Computed values

HSE06 on r2SCAN+rVV10 geometries predicts that orthorhombic antipolar HfO2 (space group No. 61, Pbca) containing gadolinium on 6.25% and tantalum on 6.25% of its cation sites (fully relaxed, single Hf28Gd2Ta2O64 SQS) (remark: not checked against measurements; 4f levels left out) has a calculated bandgap energy (counting any defect levels) of 5.38 eV.
CCSD(T)//ωB97X-D3(BJ) predicts that the gas-phase dissociative ionization e⁻ + BMe3(NH3) → BMe3 + NH3⁺ + 2 e⁻ (remark: not checked against measurements) has a thermochemical threshold at 0 K of 10.70 eV.
r2SCAN-D4//ωB97X-D3(BJ) gives the gas-phase dissociative electron attachment e⁻ + PtMe(cod) → Pt(cod) + CH3⁻ (cod: 1,5-cyclooctadiene) (remark: not checked against measurements) a thermochemical threshold at 0 K of 2.87 eV.
LDA on r2SCAN geometries gives the (10-10) IDB* in ZnS in P63mc, hexagonal (with an in-plane translation away from the ideal structure) (remark: not checked against measurements) a fault energy per unit area of 179 mJ/m².